Formula	Space group	Case	Method	Remark	γ_surf [J m-2]
BaScSi3	P6/mmm	(21-31) surface	r²SCAN+rVV10	-	0.8
γ-InSe	R3m	(0001) surface	r²SCAN+rVV10	-	0.1
(10-12) CaTe surface	P63/mmc	-	r2SCAN	-	0.6
Sr2AlCrO5	Ima2	(011) surface	r2SCAN	may be polar	1.5
(110) quaternary Heusler MnCoNiSn surface	-	-	r2SCAN	-	1.6
(010) GdAg12Cd11Ga12AsTe35 surface	Cm	-	r²SCAN+rVV10	-	0.3
spinel Y2CdSe4	Fd-3m	(310) surface	r²SCAN+rVV10	-	0.8
(201) Zn2Sn2AsP3 surface	C2	-	r2SCAN	-	0.8